crystal  case  theory  remark  result
atomic N adlayer on Al/Ru-terminated RuAl(110)  supercell area of 1.01 nm²  rev-vdW-DF2  -  electron work function at a surface coverage of 7.9 nm⁻² 5.50 eV; mean net charge per adsorbate from Bader analysis, coverage 7.9 per nm² -1.30 e
CH₃C(CH₂)CH₃_ads → CH₃C(CH₂)CH₂_ads + H_ads on aluminum-terminated Ni₂Al₃(10-11)  -  r2SCAN+rVV10//rev-vdW-DF2  not checked against measurements  ΔEr (each adsorbed species calculated separately) -0.09 eV